formula	space group	functional	heat of formation [eV atom⁻¹]
Tl4V2O7	P-3m1	r2SCAN	-1.87
LiAc2AgO4	P21	r2SCAN	-2.60
Cu3Ga3Al2(NH3)2Se9	C2	rev-vdW-DF2	-0.51
OsIrSiP7	Pc	r2SCANh	-0.55
Sr15PdTi16O48	I4mm	HSE06	-3.19
KBa23Bi15O60(SO4)	R3m	r2SCAN	-1.93
W2NiPt3	Pmma	r2SCAN	-0.28
CdZnO2	Pna21	r2SCAN	-1.41
Ti2WO6	P-31m	r2SCAN+U	-2.81
Ba3Si	Cmcm	r2SCAN+rVV10	-0.30
NaTlF4	P63mc	r2SCAN+rVV10	-2.38
Ca2TiO4	I4/mmm	r2SCAN+rVV10	-3.42